Calculations on orthorhombic GdSeI (Pmmn) with hybrid DFT (HSE06) yield a calculated monolayer band gap of 3.34 eV.

Calculations on orthorhombic scandium aluminum telluride (ScAlTe3) (Ama2) with hybrid DFT (HSE06) yield a calculated monolayer band gap of 1.41 eV.

Calculations on monoclinic silver gold bromide (AgAuBr2) (C2/m) with hybrid DFT (HSE06) yield a calculated monolayer band gap of 2.93 eV.

With r2SCAN+rVV10, we obtain for AuAt (C2/m) a calculated monolayer band gap of 1.42 eV and a calculated monolayer band gap with spin-orbit coupling of 1.29 eV.

With hybrid DFT (HSE06), we obtain for trigonal gadolinium tin iodide (Gd2SnI2) (P-3m1) a calculated monolayer band gap of 0.33 eV.

Calculations on monoclinic mercury tin sulfide (Hg2Sn3S8) (C2/m) with hybrid DFT (HSE06) yield a calculated monolayer band gap of 2.15 eV.

With r2SCAN+rVV10, we obtain for hexagonal C (P6_3/mmc) a calculated monolayer band gap of 0.00 eV.

With hybrid DFT (HSE06), we obtain for monoclinic Pb(OH)Cl (C2/m) a calculated monolayer band gap of 4.45 eV.

Calculations on rhombohedral As2S3 (R-3m) with hybrid DFT (HSE06) yield a calculated monolayer band gap of 1.52 eV.

Calculations on monoclinic ZrTeSe2 (P2_1/m) with hybrid DFT (HSE06) yield a calculated monolayer band gap of 0.55 eV.

Calculations on Y2BC (C2/m) with r2SCAN+rVV10 yield a calculated monolayer band gap of 0.00 eV.

With r2SCAN+rVV10, we obtain for HgAlTeI (P3m1) a calculated monolayer band gap of 2.17 eV and a calculated E_g,dir (monolayer) of 2.39 eV.